Calculated properties

Ca3LaH9 (P3m1) was studied in r2SCAN, where its shear modulus equals 35 GPa and its Young's modulus equals 85 GPa. Within r2SCAN0, Ba7Ca16HgBr48 (P-31m) is found to have a formation energy of -2.37 eV per atom.